DFT results

Q: What does r²SCAN give for the (010) face of GaCu2Ca2 [C2/c, #15] (thickness t = 11.1 Å)?
A: The mean NN distance is 2.646 Å, the slab thickness between the outermost nuclei is 9.981 Å and the shortest interatomic distance is 2.358 Å.

Q: What does r²SCAN give for the (010) face of SnCuZr [Pnma, #62] (thickness t = 6.5 Å)?
A: The mean NN distance is 2.678 Å, the slab thickness between the outermost nuclei is 4.765 Å and the shortest interatomic distance is 2.589 Å.